Calculated properties

stibnite Sb2S3 (Pnma) by rev-vdW-DF2 -> formation enthalpy -0.4 eV atom⁻¹ [expt.: formation enthalpy = -34.656 kcal/mol (antimonite, 298 K)]